Relaxed structures from a DFT study of an adlayer of NO on Ir(100)

They can include metastable forms and reference structures, such as a clean host or a free molecule. Learned potentials proposed many of the starting structures, and made any amorphous part.

A slab (Ir80N12O12), relaxed in rev-vdW-DF2 with the first 48 atoms held:
104
Lattice="10.9144 0 0 0 10.9144 0 0 0 25" pbc="T T F"
Ir 0 0 6
Ir 2.729 0 6
Ir 5.457 0 6
Ir 8.186 0 6
Ir 0 2.729 6
Ir 2.729 2.729 6
Ir 5.457 2.729 6
Ir 8.186 2.729 6
Ir 0 5.457 6
Ir 2.729 5.457 6
Ir 5.457 5.457 6
Ir 8.186 5.457 6
Ir 0 8.186 6
Ir 2.729 8.186 6
Ir 5.457 8.186 6
Ir 8.186 8.186 6
Ir 1.364 1.364 7.929
Ir 4.093 1.364 7.929
Ir 6.822 1.364 7.929
Ir 9.55 1.364 7.929
Ir 1.364 4.093 7.929
Ir 4.093 4.093 7.929
Ir 6.822 4.093 7.929
Ir 9.55 4.093 7.929
Ir 1.364 6.822 7.929
Ir 4.093 6.822 7.929
Ir 6.822 6.822 7.929
Ir 9.55 6.822 7.929
Ir 1.364 9.55 7.929
Ir 4.093 9.55 7.929
Ir 6.822 9.55 7.929
Ir 9.55 9.55 7.929
Ir 0 0 9.859
Ir 2.729 0 9.859
Ir 5.457 0 9.859
Ir 8.186 0 9.859
Ir 0 2.729 9.859
Ir 2.729 2.729 9.859
Ir 5.457 2.729 9.859
Ir 8.186 2.729 9.859
Ir 0 5.457 9.859
Ir 2.729 5.457 9.859
Ir 5.457 5.457 9.859
Ir 8.186 5.457 9.859
Ir 0 8.186 9.859
Ir 2.729 8.186 9.859
Ir 5.457 8.186 9.859
Ir 8.186 8.186 9.859
Ir 1.353 1.379 11.794
Ir 4.104 1.379 11.794
Ir 6.811 1.379 11.794
Ir 9.561 1.379 11.794
Ir 1.353 4.078 11.794
Ir 4.104 4.078 11.794
Ir 6.811 4.078 11.794
Ir 9.561 4.078 11.794
Ir 1.375 6.836 11.794
Ir 4.082 6.836 11.794
Ir 6.832 6.836 11.794
Ir 9.539 6.836 11.794
Ir 1.375 9.535 11.794
Ir 4.082 9.535 11.794
Ir 6.832 9.535 11.794
Ir 9.539 9.535 11.794
Ir 2.728 0.039 13.661
Ir 8.186 0.039 13.661
Ir 2.728 5.419 13.66
Ir 8.186 5.419 13.66
Ir 0 5.496 13.661
Ir 5.457 5.496 13.661
Ir 0 10.876 13.661
Ir 5.457 10.876 13.66
Ir -0.001 2.729 13.844
Ir 5.457 2.729 13.844
Ir 2.728 8.186 13.844
Ir 8.185 8.186 13.844
Ir 2.729 2.729 13.877
Ir 8.186 2.729 13.877
Ir 0 8.186 13.877
Ir 5.457 8.186 13.877
N 2.727 1.225 15.199
N 8.184 1.225 15.199
N 2.727 4.232 15.199
N 8.184 4.232 15.199
N 5.456 6.683 15.199
N 10.913 6.683 15.199
N 5.456 9.689 15.199
N 10.913 9.689 15.199
N 5.455 2.729 15.616
N 10.913 2.729 15.616
N 2.727 8.186 15.616
N 8.184 8.185 15.616
O 2.724 1.138 16.392
O 8.182 1.138 16.392
O 2.725 4.32 16.392
O 8.182 4.32 16.392
O 5.453 6.595 16.392
O 10.91 6.595 16.392
O 5.454 9.777 16.392
O 10.911 9.777 16.392
O 5.452 2.731 16.779
O 10.909 2.73 16.779
O 2.723 8.186 16.779
O 8.18 8.184 16.779

A slab (Ir80N12O12), relaxed in rev-vdW-DF2 with the first 48 atoms held:
104
Lattice="10.9144 0 0 0 10.9144 0 0 0 25" pbc="T T F"
Ir 0 0 6
Ir 2.729 0 6
Ir 5.457 0 6
Ir 8.186 0 6
Ir 0 2.729 6
Ir 2.729 2.729 6
Ir 5.457 2.729 6
Ir 8.186 2.729 6
Ir 0 5.457 6
Ir 2.729 5.457 6
Ir 5.457 5.457 6
Ir 8.186 5.457 6
Ir 0 8.186 6
Ir 2.729 8.186 6
Ir 5.457 8.186 6
Ir 8.186 8.186 6
Ir 1.364 1.364 7.929
Ir 4.093 1.364 7.929
Ir 6.822 1.364 7.929
Ir 9.55 1.364 7.929
Ir 1.364 4.093 7.929
Ir 4.093 4.093 7.929
Ir 6.822 4.093 7.929
Ir 9.55 4.093 7.929
Ir 1.364 6.822 7.929
Ir 4.093 6.822 7.929
Ir 6.822 6.822 7.929
Ir 9.55 6.822 7.929
Ir 1.364 9.55 7.929
Ir 4.093 9.55 7.929
Ir 6.822 9.55 7.929
Ir 9.55 9.55 7.929
Ir 0 0 9.859
Ir 2.729 0 9.859
Ir 5.457 0 9.859
Ir 8.186 0 9.859
Ir 0 2.729 9.859
Ir 2.729 2.729 9.859
Ir 5.457 2.729 9.859
Ir 8.186 2.729 9.859
Ir 0 5.457 9.859
Ir 2.729 5.457 9.859
Ir 5.457 5.457 9.859
Ir 8.186 5.457 9.859
Ir 0 8.186 9.859
Ir 2.729 8.186 9.859
Ir 5.457 8.186 9.859
Ir 8.186 8.186 9.859
Ir 1.353 1.381 11.778
Ir 4.093 1.369 11.773
Ir 6.831 1.365 11.8
Ir 9.528 1.381 11.797
Ir 1.384 4.088 11.789
Ir 4.101 4.101 11.816
Ir 6.814 4.093 11.826
Ir 9.526 4.081 11.792
Ir 1.363 6.818 11.807
Ir 4.104 6.808 11.804
Ir 6.812 6.821 11.796
Ir 9.569 6.835 11.796
Ir 1.356 9.538 11.8
Ir 6.824 9.546 11.767
Ir 9.578 9.536 11.791
Ir 4.077 9.559 11.778
Ir 10.902 0.035 13.664
Ir 5.443 2.684 13.665
Ir 10.91 5.427 13.653
Ir 8.214 5.504 13.666
Ir 2.755 8.217 13.689
Ir 5.455 8.216 13.652
Ir 2.709 10.879 13.671
Ir 8.195 10.88 13.652
Ir 2.738 2.71 13.842
Ir 8.143 2.739 13.849
Ir 5.5 5.443 13.848
Ir 0.042 8.209 13.843
Ir 0.004 2.734 13.87
Ir 2.701 5.471 13.865
Ir 8.149 8.191 13.89
Ir 5.46 10.9 13.887
N 2.695 1.185 15.176
N 10.798 1.236 15.192
N 5.472 1.462 15.202
N 10.849 4.22 15.192
N 8.273 6.709 15.203
N 2.809 6.979 15.182
N 5.35 9.419 15.204
N 8.224 9.683 15.2
N 2.789 4.086 15.256
N 8.117 2.825 15.618
N 5.55 5.426 15.619
N 0.085 8.235 15.614
O 2.665 1.15 16.369
O 10.662 1.157 16.376
O 5.498 1.548 16.393
O 2.86 4.069 16.447
O 10.785 4.308 16.382
O 8.368 6.62 16.392
O 2.897 7.025 16.374
O 5.264 9.329 16.39
O 8.288 9.778 16.39
O 8.064 2.921 16.776
O 5.631 5.389 16.779
O 0.158 8.297 16.773

A slab (Ir80N12O12), relaxed in rev-vdW-DF2 with the first 48 atoms held:
104
Lattice="10.9144 0 0 0 10.9144 0 0 0 25" pbc="T T F"
Ir 0 0 6
Ir 2.729 0 6
Ir 5.457 0 6
Ir 8.186 0 6
Ir 0 2.729 6
Ir 2.729 2.729 6
Ir 5.457 2.729 6
Ir 8.186 2.729 6
Ir 0 5.457 6
Ir 2.729 5.457 6
Ir 5.457 5.457 6
Ir 8.186 5.457 6
Ir 0 8.186 6
Ir 2.729 8.186 6
Ir 5.457 8.186 6
Ir 8.186 8.186 6
Ir 1.364 1.364 7.929
Ir 4.093 1.364 7.929
Ir 6.822 1.364 7.929
Ir 9.55 1.364 7.929
Ir 1.364 4.093 7.929
Ir 4.093 4.093 7.929
Ir 6.822 4.093 7.929
Ir 9.55 4.093 7.929
Ir 1.364 6.822 7.929
Ir 4.093 6.822 7.929
Ir 6.822 6.822 7.929
Ir 9.55 6.822 7.929
Ir 1.364 9.55 7.929
Ir 4.093 9.55 7.929
Ir 6.822 9.55 7.929
Ir 9.55 9.55 7.929
Ir 0 0 9.859
Ir 2.729 0 9.859
Ir 5.457 0 9.859
Ir 8.186 0 9.859
Ir 0 2.729 9.859
Ir 2.729 2.729 9.859
Ir 5.457 2.729 9.859
Ir 8.186 2.729 9.859
Ir 0 5.457 9.859
Ir 2.729 5.457 9.859
Ir 5.457 5.457 9.859
Ir 8.186 5.457 9.859
Ir 0 8.186 9.859
Ir 2.729 8.186 9.859
Ir 5.457 8.186 9.859
Ir 8.186 8.186 9.859
Ir 1.346 1.384 11.799
Ir 4.092 1.361 11.773
Ir 6.831 1.364 11.771
Ir 9.562 1.383 11.801
Ir 1.346 4.084 11.794
Ir 4.097 4.083 11.78
Ir 6.84 4.09 11.805
Ir 9.54 4.087 11.819
Ir 1.382 6.841 11.799
Ir 4.08 6.841 11.801
Ir 6.811 6.821 11.771
Ir 9.55 6.819 11.774
Ir 1.382 9.542 11.794
Ir 4.103 9.544 11.819
Ir 6.803 9.547 11.805
Ir 9.546 9.54 11.78
Ir 2.716 0.041 13.657
Ir 5.459 2.748 13.662
Ir 2.726 5.42 13.656
Ir 5.446 5.435 13.662
Ir 0.012 5.498 13.657
Ir 8.183 8.206 13.662
Ir 0.003 10.877 13.656
Ir 8.197 10.892 13.662
Ir 10.91 2.738 13.835
Ir 2.732 8.195 13.835
Ir 2.764 2.737 13.89
Ir 8.154 2.713 13.873
Ir 8.193 5.455 13.875
Ir 5.489 8.17 13.873
Ir 10.879 8.195 13.89
Ir 5.45 10.912 13.875
N 2.656 1.239 15.199
N 8.263 1.177 15.183
N 5.461 1.514 15.178
N 2.789 4.234 15.208
N 5.379 6.634 15.183
N 0.072 6.696 15.199
N 8.182 6.971 15.178
N 10.854 9.691 15.208
N 8.094 4.086 15.282
N 5.549 9.543 15.282
N 0 2.797 15.608
N 2.728 8.255 15.607
O 2.562 1.142 16.386
O 8.358 1.118 16.372
O 5.469 1.586 16.37
O 2.818 4.327 16.396
O 0.165 6.599 16.387
O 5.283 6.575 16.372
O 8.174 7.043 16.37
O 10.825 9.785 16.397
O 8.028 4.086 16.47
O 5.615 9.544 16.47
O -0.001 2.869 16.769
O 2.728 8.326 16.769

A slab (Ir80N12O12), relaxed in rev-vdW-DF2 with the first 48 atoms held:
104
Lattice="10.9144 0 0 0 10.9144 0 0 0 25" pbc="T T F"
Ir 0 0 6
Ir 2.729 0 6
Ir 5.457 0 6
Ir 8.186 0 6
Ir 0 2.729 6
Ir 2.729 2.729 6
Ir 5.457 2.729 6
Ir 8.186 2.729 6
Ir 0 5.457 6
Ir 2.729 5.457 6
Ir 5.457 5.457 6
Ir 8.186 5.457 6
Ir 0 8.186 6
Ir 2.729 8.186 6
Ir 5.457 8.186 6
Ir 8.186 8.186 6
Ir 1.364 1.364 7.929
Ir 4.093 1.364 7.929
Ir 6.822 1.364 7.929
Ir 9.55 1.364 7.929
Ir 1.364 4.093 7.929
Ir 4.093 4.093 7.929
Ir 6.822 4.093 7.929
Ir 9.55 4.093 7.929
Ir 1.364 6.822 7.929
Ir 4.093 6.822 7.929
Ir 6.822 6.822 7.929
Ir 9.55 6.822 7.929
Ir 1.364 9.55 7.929
Ir 4.093 9.55 7.929
Ir 6.822 9.55 7.929
Ir 9.55 9.55 7.929
Ir 0 0 9.859
Ir 2.729 0 9.859
Ir 5.457 0 9.859
Ir 8.186 0 9.859
Ir 0 2.729 9.859
Ir 2.729 2.729 9.859
Ir 5.457 2.729 9.859
Ir 8.186 2.729 9.859
Ir 0 5.457 9.859
Ir 2.729 5.457 9.859
Ir 5.457 5.457 9.859
Ir 8.186 5.457 9.859
Ir 0 8.186 9.859
Ir 2.729 8.186 9.859
Ir 5.457 8.186 9.859
Ir 8.186 8.186 9.859
Ir 1.368 1.361 11.773
Ir 4.107 1.383 11.797
Ir 6.807 1.383 11.797
Ir 9.546 1.361 11.772
Ir 1.365 4.081 11.778
Ir 4.104 4.083 11.791
Ir 6.81 4.083 11.791
Ir 9.55 4.081 11.778
Ir 1.372 6.837 11.798
Ir 4.079 6.838 11.796
Ir 6.836 6.838 11.796
Ir 9.543 6.837 11.797
Ir 1.355 9.54 11.821
Ir 4.075 9.538 11.796
Ir 6.84 9.537 11.796
Ir 9.559 9.539 11.821
Ir 2.74 0.041 13.655
Ir 8.175 0.041 13.655
Ir 0 2.762 13.67
Ir 0 5.43 13.669
Ir 2.732 5.415 13.661
Ir 8.182 5.414 13.661
Ir 5.457 5.495 13.662
Ir 5.457 10.88 13.656
Ir 5.457 2.739 13.828
Ir 2.726 8.183 13.848
Ir 8.187 8.183 13.848
Ir 0 0.002 13.861
Ir 2.691 2.737 13.897
Ir 8.223 2.737 13.896
Ir 0 8.159 13.857
Ir 5.457 8.186 13.872
N 2.801 1.235 15.201
N 8.113 1.235 15.201
N 0 1.512 15.172
N 2.667 4.236 15.213
N 8.246 4.236 15.213
N 10.913 6.621 15.186
N 5.456 6.685 15.197
N 5.456 9.689 15.194
N -0.001 9.544 15.262
N 5.457 2.796 15.601
N 2.735 8.174 15.62
N 8.178 8.174 15.62
O 2.894 1.134 16.388
O 8.018 1.134 16.388
O 10.913 1.573 16.365
O 2.637 4.33 16.402
O 8.275 4.329 16.402
O 5.455 6.599 16.39
O 10.912 6.575 16.381
O 5.455 9.778 16.387
O 10.912 9.55 16.455
O 5.456 2.867 16.763
O 2.742 8.165 16.782
O 8.167 8.164 16.782

A slab (Ir80N14O14), relaxed in rev-vdW-DF2 with the first 48 atoms held:
108
Lattice="10.9144 0 0 0 10.9144 0 0 0 25" pbc="T T F"
Ir 0 0 6
Ir 2.729 0 6
Ir 5.457 0 6
Ir 8.186 0 6
Ir 0 2.729 6
Ir 2.729 2.729 6
Ir 5.457 2.729 6
Ir 8.186 2.729 6
Ir 0 5.457 6
Ir 2.729 5.457 6
Ir 5.457 5.457 6
Ir 8.186 5.457 6
Ir 0 8.186 6
Ir 2.729 8.186 6
Ir 5.457 8.186 6
Ir 8.186 8.186 6
Ir 1.364 1.364 7.929
Ir 4.093 1.364 7.929
Ir 6.822 1.364 7.929
Ir 9.55 1.364 7.929
Ir 1.364 4.093 7.929
Ir 4.093 4.093 7.929
Ir 6.822 4.093 7.929
Ir 9.55 4.093 7.929
Ir 1.364 6.822 7.929
Ir 4.093 6.822 7.929
Ir 6.822 6.822 7.929
Ir 9.55 6.822 7.929
Ir 1.364 9.55 7.929
Ir 4.093 9.55 7.929
Ir 6.822 9.55 7.929
Ir 9.55 9.55 7.929
Ir 0 0 9.859
Ir 2.729 0 9.859
Ir 5.457 0 9.859
Ir 8.186 0 9.859
Ir 0 2.729 9.859
Ir 2.729 2.729 9.859
Ir 5.457 2.729 9.859
Ir 8.186 2.729 9.859
Ir 0 5.457 9.859
Ir 2.729 5.457 9.859
Ir 5.457 5.457 9.859
Ir 8.186 5.457 9.859
Ir 0 8.186 9.859
Ir 2.729 8.186 9.859
Ir 5.457 8.186 9.859
Ir 8.186 8.186 9.859
Ir 1.386 1.354 11.774
Ir 4.101 1.357 11.802
Ir 6.813 1.357 11.801
Ir 9.528 1.354 11.774
Ir 1.356 4.1 11.801
Ir 4.071 4.103 11.774
Ir 6.844 4.103 11.774
Ir 9.559 4.1 11.802
Ir 1.356 6.815 11.801
Ir 4.071 6.811 11.774
Ir 6.843 6.811 11.774
Ir 9.559 6.814 11.802
Ir 1.386 9.56 11.774
Ir 4.102 9.557 11.802
Ir 6.813 9.557 11.801
Ir 9.528 9.56 11.774
Ir 0 2.692 13.636
Ir 5.457 2.768 13.635
Ir 5.457 8.15 13.636
Ir 0 8.225 13.635
Ir 0 0.001 13.848
Ir 2.719 -0.001 13.843
Ir 5.456 0.001 13.827
Ir 8.195 -0.001 13.843
Ir 2.729 2.727 13.845
Ir 8.185 2.727 13.845
Ir 2.737 5.456 13.843
Ir 5.457 5.458 13.848
Ir 8.176 5.456 13.844
Ir 10.913 5.458 13.827
Ir 2.728 8.184 13.845
Ir 8.186 8.184 13.845
N 2.807 1.368 15.245
N 8.105 1.368 15.245
N -0.001 1.499 15.179
N 5.456 3.961 15.178
N 2.649 4.086 15.244
N 8.262 4.086 15.245
N 2.647 6.825 15.245
N 8.264 6.826 15.245
N 5.456 6.957 15.179
N -0.001 9.417 15.178
N 2.805 9.543 15.245
N 8.106 9.543 15.244
N 5.456 0.004 15.6
N 10.913 5.46 15.6
O 2.887 1.373 16.434
O 8.023 1.373 16.433
O 10.913 1.575 16.373
O 5.454 3.884 16.372
O 2.567 4.082 16.433
O 8.34 4.082 16.433
O 2.565 6.83 16.433
O 8.343 6.83 16.434
O 5.455 7.033 16.373
O 10.912 9.341 16.372
O 2.884 9.539 16.433
O 8.025 9.539 16.433
O 5.451 0.002 16.764
O 10.907 5.459 16.764

A slab (Ir80N14O14), relaxed in rev-vdW-DF2 with the first 48 atoms held:
108
Lattice="10.9144 0 0 0 10.9144 0 0 0 25" pbc="T T F"
Ir 0 0 6
Ir 2.729 0 6
Ir 5.457 0 6
Ir 8.186 0 6
Ir 0 2.729 6
Ir 2.729 2.729 6
Ir 5.457 2.729 6
Ir 8.186 2.729 6
Ir 0 5.457 6
Ir 2.729 5.457 6
Ir 5.457 5.457 6
Ir 8.186 5.457 6
Ir 0 8.186 6
Ir 2.729 8.186 6
Ir 5.457 8.186 6
Ir 8.186 8.186 6
Ir 1.364 1.364 7.929
Ir 4.093 1.364 7.929
Ir 6.822 1.364 7.929
Ir 9.55 1.364 7.929
Ir 1.364 4.093 7.929
Ir 4.093 4.093 7.929
Ir 6.822 4.093 7.929
Ir 9.55 4.093 7.929
Ir 1.364 6.822 7.929
Ir 4.093 6.822 7.929
Ir 6.822 6.822 7.929
Ir 9.55 6.822 7.929
Ir 1.364 9.55 7.929
Ir 4.093 9.55 7.929
Ir 6.822 9.55 7.929
Ir 9.55 9.55 7.929
Ir 0 0 9.859
Ir 2.729 0 9.859
Ir 5.457 0 9.859
Ir 8.186 0 9.859
Ir 0 2.729 9.859
Ir 2.729 2.729 9.859
Ir 5.457 2.729 9.859
Ir 8.186 2.729 9.859
Ir 0 5.457 9.859
Ir 2.729 5.457 9.859
Ir 5.457 5.457 9.859
Ir 8.186 5.457 9.859
Ir 0 8.186 9.859
Ir 2.729 8.186 9.859
Ir 5.457 8.186 9.859
Ir 8.186 8.186 9.859
Ir 1.342 1.381 11.784
Ir 4.106 1.373 11.775
Ir 6.831 1.365 11.789
Ir 9.546 1.371 11.802
Ir 1.341 4.076 11.784
Ir 4.106 4.084 11.775
Ir 6.831 4.092 11.789
Ir 9.546 4.086 11.803
Ir 1.387 6.838 11.784
Ir 4.097 6.828 11.802
Ir 6.812 6.822 11.789
Ir 9.537 6.831 11.775
Ir 1.387 9.533 11.784
Ir 4.097 9.543 11.802
Ir 6.812 9.55 11.789
Ir 9.537 9.541 11.775
Ir 2.709 0.036 13.641
Ir 2.708 5.42 13.64
Ir 0.02 5.494 13.641
Ir 0.02 10.878 13.641
Ir 8.218 0.003 13.833
Ir 0.013 2.728 13.836
Ir 5.45 2.729 13.818
Ir 8.188 2.729 13.839
Ir 5.425 5.46 13.833
Ir 8.217 5.455 13.833
Ir 2.715 8.185 13.836
Ir 5.455 8.186 13.839
Ir 8.193 8.186 13.818
Ir 5.426 10.912 13.832
Ir 2.732 2.728 13.868
Ir 10.91 8.186 13.869
N 2.652 1.226 15.185
N 5.463 1.363 15.232
N 8.279 1.359 15.239
N 5.461 4.095 15.233
N 8.276 4.098 15.239
N 2.651 4.23 15.185
N 0.077 6.684 15.185
N 5.364 6.816 15.239
N 8.181 6.82 15.233
N 5.365 9.556 15.239
N 8.181 9.552 15.233
N 0.077 9.688 15.185
N 0.03 2.729 15.61
N 2.698 8.184 15.61
O 2.58 1.132 16.375
O 5.476 1.371 16.424
O 8.362 1.353 16.428
O 5.473 4.087 16.424
O 8.357 4.104 16.428
O 2.579 4.324 16.374
O 0.148 6.59 16.375
O 5.282 6.811 16.428
O 8.169 6.828 16.424
O 8.168 9.544 16.424
O 5.284 9.562 16.428
O 0.148 9.782 16.374
O 0.068 2.732 16.772
O 2.659 8.186 16.772

A slab (Ir80N14O14), relaxed in rev-vdW-DF2 with the first 48 atoms held:
108
Lattice="10.9144 0 0 0 10.9144 0 0 0 25" pbc="T T F"
Ir 0 0 6
Ir 2.729 0 6
Ir 5.457 0 6
Ir 8.186 0 6
Ir 0 2.729 6
Ir 2.729 2.729 6
Ir 5.457 2.729 6
Ir 8.186 2.729 6
Ir 0 5.457 6
Ir 2.729 5.457 6
Ir 5.457 5.457 6
Ir 8.186 5.457 6
Ir 0 8.186 6
Ir 2.729 8.186 6
Ir 5.457 8.186 6
Ir 8.186 8.186 6
Ir 1.364 1.364 7.929
Ir 4.093 1.364 7.929
Ir 6.822 1.364 7.929
Ir 9.55 1.364 7.929
Ir 1.364 4.093 7.929
Ir 4.093 4.093 7.929
Ir 6.822 4.093 7.929
Ir 9.55 4.093 7.929
Ir 1.364 6.822 7.929
Ir 4.093 6.822 7.929
Ir 6.822 6.822 7.929
Ir 9.55 6.822 7.929
Ir 1.364 9.55 7.929
Ir 4.093 9.55 7.929
Ir 6.822 9.55 7.929
Ir 9.55 9.55 7.929
Ir 0 0 9.859
Ir 2.729 0 9.859
Ir 5.457 0 9.859
Ir 8.186 0 9.859
Ir 0 2.729 9.859
Ir 2.729 2.729 9.859
Ir 5.457 2.729 9.859
Ir 8.186 2.729 9.859
Ir 0 5.457 9.859
Ir 2.729 5.457 9.859
Ir 5.457 5.457 9.859
Ir 8.186 5.457 9.859
Ir 0 8.186 9.859
Ir 2.729 8.186 9.859
Ir 5.457 8.186 9.859
Ir 8.186 8.186 9.859
Ir 1.355 1.351 11.8
Ir 4.071 1.37 11.774
Ir 6.844 1.37 11.774
Ir 9.559 1.351 11.801
Ir 1.374 4.103 11.772
Ir 4.083 4.083 11.772
Ir 6.832 4.083 11.772
Ir 9.54 4.103 11.772
Ir 1.386 6.816 11.774
Ir 4.102 6.835 11.801
Ir 6.812 6.834 11.8
Ir 9.528 6.816 11.774
Ir 4.093 9.547 11.804
Ir 6.822 9.547 11.803
Ir 1.365 9.553 11.803
Ir 9.55 9.553 11.804
Ir 5.457 0.036 13.641
Ir 0 2.757 13.633
Ir 5.457 5.428 13.633
Ir 0 8.149 13.641
Ir 2.708 2.723 13.83
Ir 5.457 2.731 13.85
Ir 8.206 2.723 13.83
Ir 0 5.455 13.85
Ir 2.749 5.462 13.83
Ir 8.166 5.462 13.83
Ir 5.457 8.191 13.825
Ir -0.001 10.909 13.825
Ir 2.696 8.189 13.854
Ir 8.218 8.189 13.853
Ir 2.761 10.911 13.853
Ir 8.154 10.911 13.853
N 5.457 1.25 15.181
N 2.638 1.371 15.242
N 8.275 1.371 15.242
N 0 3.959 15.177
N 2.729 4.093 15.234
N 8.186 4.093 15.234
N 5.457 4.227 15.177
N 2.817 6.814 15.242
N 8.096 6.814 15.242
N 0 6.936 15.181
N 8.184 9.55 15.254
N 2.729 9.55 15.254
N 5.457 8.259 15.597
N 0 10.837 15.597
O 5.456 1.17 16.375
O 2.544 1.384 16.429
O 8.368 1.384 16.43
O 0 3.874 16.369
O 2.73 4.092 16.424
O 8.186 4.093 16.424
O 5.458 4.312 16.369
O 2.91 6.801 16.43
O 8.002 6.801 16.429
O -0.001 7.015 16.375
O 2.729 9.55 16.446
O 8.182 9.55 16.446
O 5.456 8.331 16.759
O 10.913 10.763 16.759

A slab (Ir80N14O14), relaxed in rev-vdW-DF2 with the first 48 atoms held:
108
Lattice="10.9144 0 0 0 10.9144 0 0 0 25" pbc="T T F"
Ir 0 0 6
Ir 2.729 0 6
Ir 5.457 0 6
Ir 8.186 0 6
Ir 0 2.729 6
Ir 2.729 2.729 6
Ir 5.457 2.729 6
Ir 8.186 2.729 6
Ir 0 5.457 6
Ir 2.729 5.457 6
Ir 5.457 5.457 6
Ir 8.186 5.457 6
Ir 0 8.186 6
Ir 2.729 8.186 6
Ir 5.457 8.186 6
Ir 8.186 8.186 6
Ir 1.364 1.364 7.929
Ir 4.093 1.364 7.929
Ir 6.822 1.364 7.929
Ir 9.55 1.364 7.929
Ir 1.364 4.093 7.929
Ir 4.093 4.093 7.929
Ir 6.822 4.093 7.929
Ir 9.55 4.093 7.929
Ir 1.364 6.822 7.929
Ir 4.093 6.822 7.929
Ir 6.822 6.822 7.929
Ir 9.55 6.822 7.929
Ir 1.364 9.55 7.929
Ir 4.093 9.55 7.929
Ir 6.822 9.55 7.929
Ir 9.55 9.55 7.929
Ir 0 0 9.859
Ir 2.729 0 9.859
Ir 5.457 0 9.859
Ir 8.186 0 9.859
Ir 0 2.729 9.859
Ir 2.729 2.729 9.859
Ir 5.457 2.729 9.859
Ir 8.186 2.729 9.859
Ir 0 5.457 9.859
Ir 2.729 5.457 9.859
Ir 5.457 5.457 9.859
Ir 8.186 5.457 9.859
Ir 0 8.186 9.859
Ir 2.729 8.186 9.859
Ir 5.457 8.186 9.859
Ir 8.186 8.186 9.859
Ir 1.378 1.371 11.773
Ir 4.101 1.362 11.787
Ir 6.808 1.363 11.786
Ir 9.541 1.373 11.765
Ir 1.382 4.084 11.78
Ir 4.098 4.092 11.792
Ir 6.805 4.104 11.778
Ir 9.544 4.097 11.762
Ir 1.361 6.829 11.803
Ir 4.084 6.824 11.789
Ir 6.825 6.824 11.798
Ir 9.55 6.833 11.81
Ir 1.366 9.545 11.806
Ir 4.089 9.549 11.793
Ir 6.814 9.539 11.778
Ir 9.571 9.532 11.79
Ir 10.898 0.041 13.643
Ir 10.906 5.422 13.635
Ir 8.208 0.025 13.655
Ir 8.191 2.698 13.65
Ir 2.698 0.002 13.835
Ir 5.483 0.012 13.839
Ir 2.72 2.719 13.822
Ir 5.484 2.717 13.838
Ir 8.216 5.444 13.842
Ir 2.693 5.458 13.834
Ir 5.464 5.457 13.819
Ir 2.725 8.187 13.839
Ir 5.464 8.192 13.819
Ir 8.185 8.205 13.846
Ir 10.898 8.187 13.842
Ir 10.887 2.721 13.876
N 10.789 1.232 15.197
N 2.763 1.363 15.239
N 5.671 1.364 15.245
N 8.189 3.92 15.162
N 2.707 4.087 15.232
N 5.447 4.092 15.232
N 10.887 4.219 15.187
N 2.643 6.816 15.239
N 5.455 6.821 15.227
N 8.254 6.816 15.248
N 2.631 9.557 15.238
N 5.444 9.559 15.234
N 8.261 9.735 15.168
N 10.892 8.194 15.615
O 10.706 1.144 16.383
O 2.807 1.367 16.431
O 5.833 1.366 16.422
O 8.174 3.861 16.355
O 2.7 4.082 16.422
O 5.437 4.096 16.422
O 10.878 4.323 16.376
O 2.567 6.81 16.429
O 5.446 6.823 16.419
O 8.317 6.806 16.439
O 2.547 9.563 16.427
O 5.428 9.551 16.425
O 8.334 9.788 16.36
O 10.867 8.198 16.777
